Computed values

formula; symmetry; method; result
HfNb2O8Sr; C2/m, No. 12; HSE12s+SOC; average electron effective mass 0.94 mₑ
ordered Sr0.25Ca0.75S; Cmmm, No. 65; r2SCAN meta-GGA; E_f -2.45 eV atom⁻¹